First-principles data

Calculations on Au3 Co2 In3 [P3m1] (uniaxial strain ∥ [0001]: -1.5%) with r2SCAN+rVV10 yield a net magnetization of 0.41 μ_B/atom.
With DFT-PBEsol, we obtain for wurtzite magnesium selenide a volume per atom of 26.1 Å^3/atom.
Calculations on Sn2SbVO6 [Pmm2] with DFT-PBEsol yield a net magnetization of 0.07 μ_B/atom.
Calculations on MoPtSi [F-43m] with DFT-PBE (remark: without LO-TO splitting) yield a top zone-centre optical mode of 246 cm-1.